DFT results

[PBE] Ga3P2As [P3m1], Sn(Ga) (next to 4 P), 1 in 12 (remark: doubtful): ΔE_sub = 1.41 eV
[PBE] Ge4Si [C2/m], Ga(Ge) (site 4 of 4), 1 in 24 (remark: doubtful): ΔE_sub = 0.07 eV
[MS2] Ti2Si3C5 [P3m1], vanadium substituting for Ti (site 1 of 2), 1 in 6 (remark: doubtful: it includes the strain energy of another functional's geometry): ΔE_sub = 0.97 eV
[r2SCAN+rVV10] magnesium sulfide [P63mc], In(Mg) (site 1 of 2), 1 in 16 (remark: doubtful: it includes the strain energy of another functional's geometry): ΔE_sub = 3.17 eV
[PBEsol] Li2TaNbO6 [R3], Hf substituting for Ta, 1 in 4 (remark: doubtful): ΔE_sub = 1.09 eV
[PBE+D3(BJ)] In5AlP4As2 [Cm], Pb(In) (site 5 of 5), 1 in 15 (remark: doubtful: it includes the strain energy of another functional's geometry): ΔE_sub = 1.28 eV
[LDA] 1T-titanium diselenide, Ta(Ti), under -3.6% of biaxial strain in the (0001) plane, 1 in 9 (remark: doubtful: it includes the strain energy of another functional's geometry): ΔE_sub = 0.92 eV
[PBE] GST124 [R3m], Al(Ge), 1 in 4 (remark: doubtful: it includes the strain energy of another functional's geometry): ΔE_sub = -0.19 eV
[MACE-MPA-0 (machine-learned potential)] zinc-blende ZnSe [F-43m], Li substituting for Zn, 1 in 16: ΔE_sub = -0.55 eV
[MACE-MPA-0 (machine-learned potential)] HfSnS4 [P3m1], P substituting for S (site 3 of 4), 1 in 16 (remark: doubtful: it includes the strain energy of another functional's geometry): ΔE_sub = 2.25 eV
[PBEsol] Sc3InN4 [P4/mmm], Cd(In), 1 in 4: ΔE_sub = 1.57 eV
[revPBE] zinc-blende SiGe, As(Ge), 1 in 16 (remark: doubtful: it includes the strain energy of another functional's geometry): ΔE_sub = 0.78 eV
[r2SCAN+rVV10] Ga7AsSb6 [Cm], P(Sb) (site 3 of 6), 1 in 18 (remark: doubtful: it includes the strain energy of another functional's geometry): ΔE_sub = -0.36 eV
[PET-OMat-S (machine-learned potential)] PbSnSSe [P3m1], Cl substituting for Se, 1 in 9 (remark: doubtful: it includes the strain energy of another functional's geometry): ΔE_sub = -0.69 eV
[SevenNet-0 (machine-learned potential)] AlB2N3 [Imm2], C substituting for N (4-fold site), 1 in 15: ΔE_sub = 3.54 eV
[PBEsol] W4Ge3Si5 [Cm], Mo substituting for W (site 2 of 4), 1 in 12: ΔE_sub = -0.58 eV
[PBEsol] lanthanum aluminate [I4/mcm], Pb(Al), 1 in 8: ΔE_sub = 9.56 eV
[PBE] Pb6SeTe5 [P-1], P(Te) (site 2 of 3), 1 in 10: ΔE_sub = 1.51 eV
[MACE-MPA-0+D3(BJ) (machine-learned potential)] Al4TeSeS2 [P3m1], Ge(Al) (site 1 of 4), 1 in 16: ΔE_sub = 0.97 eV
[PBEsol] palladium silicide [P31m], Ag(Pd) (4-fold site), 1 in 18 (remark: doubtful): ΔE_sub = 1.48 eV
[MACE-MPA-0 (machine-learned potential)] Cs2AgAlCl6 [Fm-3m], Ge(Al), 1 in 4: ΔE_sub = 2.47 eV
[PBEsol+D3(BJ)] lithium gallium selenide [Pna21], Sb(Se) (site 1 of 2), 1 in 16 (remark: doubtful: it includes the strain energy of another functional's geometry): ΔE_sub = 2.49 eV
[r2SCAN+D4] Th2Ga [I4/mcm], Zn(Ga), 1 in 8: ΔE_sub = 0.80 eV
[r²SCAN] B2 MgAu, Pd(Au), 1 in 16 (remark: doubtful): ΔE_sub = -0.30 eV